Calculated properties

Crystal  Space group  Functional  Result
rubidium aluminate (RbAlO2)  No. 10  r2SCAN  crystal density 3.69 g/cm^3; decomposition energy ΔE_d (compound minus competing phases) 61 meV per atom
Sr2AsF  No. 63  r2SCAN  crystal density 3.87 g/cm^3; decomposition energy ΔE_d (compound minus competing phases) 97 meV per atom; cohesive energy 4.17 eV per atom
Ni2Sc9Te8  No. 164  r2SCAN  crystal density 5.65 g/cm^3; decomposition energy ΔE_d (compound minus competing phases) 30 meV per atom; cohesive energy 4.53 eV per atom; density of states at the Fermi level 0.81 per eV per atom
CaAuAl3  No. 107  r2SCAN  crystal density 5.23 g/cm^3; decomposition energy ΔE_d (compound minus competing phases) -25 meV per atom; cohesive energy 3.80 eV per atom; density of states at the Fermi level 0.34 per eV per atom
LaCuH  No. 123  r2SCAN  crystal density 6.78 g/cm^3; cohesive energy 3.66 eV per atom; density of states at the Fermi level 0.474 per eV per atom
MnIr2Al4  No. 166  r2SCAN  crystal density 8.71 g/cm^3; cohesive energy 5.40 eV per atom; density of states at the Fermi level 0.26 per eV per atom
BST 50/50 (BaSrTi2O6)  No. 160  r2SCAN  crystal density 5.54 g/cm^3; decomposition energy ΔE_d (compound minus competing phases) 8 meV per atom; cohesive energy 6.45 eV per atom
gadolinium monobismuthide (GdBi)  No. 225  r2SCAN+rVV10  crystal density 9.52 g/cm^3; cohesive energy 4.52 eV per atom; density of states at the Fermi level 0.12 per eV per atom
La3GdO6  No. 164  r2SCAN  crystal density 7.00 g/cm^3; decomposition energy ΔE_d (compound minus competing phases) 19 meV per atom; cohesive energy 6.96 eV per atom
Pb(OH)3  No. 146  r2SCAN+rVV10  crystal density 5.78 g/cm^3; decomposition energy ΔE_d (compound minus competing phases) 40 meV per atom; cohesive energy 3.72 eV per atom
MnFe3Se4  No. 121  r2SCAN+rVV10  crystal density 4.93 g/cm^3; cohesive energy 4.04 eV per atom
Sr3Ho4O9  No. 155  r2SCAN  crystal density 6.97 g/cm^3; decomposition energy ΔE_d (compound minus competing phases) 76 meV per atom